DFT results

At the r2SCAN+rVV10 level, Hf0.5Zr0.5O2 (Pca2₁) doped with Ce at 12.5% of the cation sublattice ((001) film, +2% biaxial strain, one Hf14Zr14Ce4O64 SQS) shows a mass density ρ of 7.846 g/cm³ and an effective frequency of the polar phonons of 271 cm^-1.